Computed values

We ran HSE06 on r2SCAN geometries on an O atom (bonded to 2 In and 1 Zn; 3.95 Å from the defect) at an O vacancy holding one H (charge -1; as H on metal; the missing O was bonded to 1 In, 1 Ga and 1 Zn; nearest metals In at 2.2 Å, In at 2.6 Å, Ga at 3.3 Å, Zn at 3.6 Å and Ga at 3.8 Å) in a-InGaZnO (In:Ga:Zn = 2:1:1) (remark: such values missed their lab check; a learned potential made the glass; it may ionize in a larger cell; metals trap two of the electrons, and in HSE06 such forms are almost never as stable as charge +1; includes a lasting rearrangement of the glass) and found that its ¹⁷O C_Q is 5.17 MHz.

We ran HSE06 on r2SCAN geometries on an O atom (bonded to 2 In and 1 Zn; 2.15 Å from the defect) at interstitial H (charge +1; as a hydroxyl; nearest metals Zn at 2.4 Å, Zn at 2.5 Å, In at 2.6 Å, In at 2.8 Å and Ga at 3.3 Å) in amorphous InGaZnO4 (cooled at 3 K/ps) (remark: such values missed their lab check; a learned potential made the glass) and found that its ¹⁷O C_Q is 6.24 MHz.

We ran LAK on r2SCAN geometries on an O atom (bonded to 3 In and 1 Ga; 3.12 Å from the defect) at an O vacancy holding two H (charge +2; as one H on metal and a hydroxyl; the missing O was bonded to 3 In and 1 Ga; nearest metals In at 2.2 Å, In at 2.2 Å, In at 2.3 Å, Ga at 2.4 Å and In at 3.1 Å) in a-InGaZnO (In:Ga:Zn = 4:1:1) (remark: such values missed their lab check; a learned potential made the glass) and found that its ¹⁷O C_Q is -1.76 MHz.

We ran HSE06 on r2SCAN geometries on an O atom (bonded to 2 In and 1 Ga; 2.91 Å from the defect) at an O vacancy holding one H (charge +1; as H on metal; the missing O was bonded to 3 In and 1 Ga; nearest metals Ga at 1.9 Å, In at 2.2 Å, In at 2.5 Å, In at 2.8 Å and In at 3.2 Å) in amorphous ternary oxide containing indium and gallium in a mole ratio of 1 to 1 (remark: such values missed their lab check; a learned potential made the glass) and found that its ¹⁷O C_Q is 5.66 MHz.

We ran LAK on r2SCAN geometries on an O atom (neighbours Ga at 1.89 Å (which has 5 O), In at 2.08 Å (6 O), In at 2.12 Å (6 O); 2.73 Å from the defect) at interstitial H (charge -1; as H on metal; nearest metals In at 1.7 Å, In at 2.4 Å, In at 3.1 Å, Zn at 3.3 Å and Zn at 3.6 Å) in amorphous In-Ga-Zn oxide (In:Ga:Zn = 4:2:3) (remark: such values missed their lab check; a learned potential made the glass; usually not the lowest form at this charge) and found that its ¹⁷O C_Q is 3.14 MHz and its quadrupole asymmetry parameter η is 0.74.